First-principles data

Task: estimate the DD-PBE0 on HSE06 geometries result for the sulfur-nitrogen pair (S_{C}–N_{i}) in 4H-silicon carbide (4H polytype, charge 0, spin 1/2, on the hexagonal site of C, about C1 symmetry, nucleus: C with 4 Si at 1.88 to 1.89 Å, 3.58 Å from the atom with the most spin) (remark: this charge is never the stable one).
Answer: isotropic ¹³C hyperfine coupling constant 28.6 MHz, dipolar ¹³C hyperfine coupling constant T (A∥ = a_iso + 2T) 0.17 MHz and atomic spin population (Voronoi partitioning) 0.005 electrons

Task: estimate the hybrid DFT (HSE06) result for a sulfur substitutional (S_{C}) in carbon (Fd-3m) (charge -1, spin 1/2, about C2v symmetry, nucleus: C with 4 C at 1.52 to 1.55 Å, 2.54 Å from the atom with the most spin, mean of 2 alike) (remark: probably depends on the cell's size).
Answer: isotropic ¹³C hyperfine coupling constant 25.3 MHz, dipolar ¹³C hyperfine coupling constant T (A∥ = a_iso + 2T) 0.65 MHz, atomic spin population (Voronoi partitioning) 0.010 electrons, l = 0 projected spin population in the atom's PAW sphere 0.003 electrons and integrated p spin density inside the atomic PAW sphere -0.002 electrons